At the LDA level, Zr2S2SeTe (P3m1) (+0.5% biaxial strain in the (0001) plane) shows a calculated energy band gap of 0.0 eV. At the HSE06 level, Ga3Al2P2Sb3 (R3m) (remark: doubtful) shows a calculated energy band gap of 0.2 eV. According to HSE06, RbSnH2 (C2) has a calculated energy band gap of 2.4 eV. At the HISS level, MgHg4S4Se (R3m) ((0001)-plane biaxial strain: -1.6%) shows a calculated energy band gap of 1.2 eV. At the HSE06 level, TaNbGe (Fmmm) (same cell size and shape as TaNbSi) shows a calculated energy band gap of 0.0 eV. According to HSE06, TiPd2Cd (P4/mmm) (same cell size and shape as TiPd2In) has a calculated energy band gap of 0.0 eV. According to HSE03, ScFe2In (Fm-3m) has a calculated energy band gap of 0.0 eV. According to r2SCAN, NiCoSi2 (P2_1) (same cell size and shape as IrCoSi2) has a calculated energy band gap of 0.0 eV. At the LDA level, HfZrRh2P2 (R3m) shows a calculated energy band gap of 1.4 eV. At the HSE06 level, Sc2PbSnO6 (R3) ((0001)-plane biaxial strain: +3%) shows a calculated energy band gap of 3.4 eV. According to HSE06, Ge2N2O (Imm2) (+1.6% biaxial strain in (001), no Poisson relaxation) has a calculated energy band gap of 4.0 eV. At the HSE06 level, K2NaAsBr2Cl4 (I4/mmm) shows a calculated energy band gap of 3.7 eV.